HSE06 run on BaCu4As2 (space group #166), (10-10) facet, 6.0 Å film finished: density of states within about 0.2 eV of the Fermi level = 0.249 states/eV per atom
PBEsol run on Sr2Ag (space group #12), (001) facet, 22.5 Å film finished: density of states within about 0.2 eV of the Fermi level = 0.796 states/eV per atom